Computed values

| formula | theory | shortest C–Rh bond length between adsorbate and surface [Å] | d_C–H of the adsorbed species [Å] | d(C–C) in the adsorbate [Å] | d_C–O of the adsorbed species [Å] | d_O–H of the adsorbed species [Å] |
|---|---|---|---|---|---|---|
| adsorbed CHCOH on Rh(100) | rev-vdW-DF2 | 2.06 | 1.10 | 1.43 | 1.36 | 0.98 |